{"formula": "GeSeZn", "sg": "P3m1, no. 156", "case": "lattice parameters set to HgGeSe values", "xc": "rev-vdW-DF2", "electronic density of states near the Fermi level (within about 0.2 eV) [states/eV per atom]": 0.187, "Fermi velocity averaged over the Fermi surface [10⁵ m/s]": 4.548}
{"formula": "RhPd3", "sg": "Pmmn", "xc": "PBEsol", "remark": "doubtful", "electronic density of states near the Fermi level (within about 0.2 eV) [states/eV per atom]": 1.755}
{"formula": "Mn5Ta4V", "sg": "P4/mmm, no. 123", "case": "(001)-plane biaxial strain: +2%", "xc": "r²SCAN", "electronic density of states near the Fermi level (within about 0.2 eV) [states/eV per atom]": 0.266, "strain energy E_s [meV per atom]": 18.22, "average in-plane stress (σ_xx + σ_yy)/2 (tensile > 0) [GPa]": 10.41}
{"formula": "FeSb2Ta6", "sg": "P-62m, no. 189", "xc": "r²SCAN-L", "electronic density of states near the Fermi level (within about 0.2 eV) [states/eV per atom]": 0.602}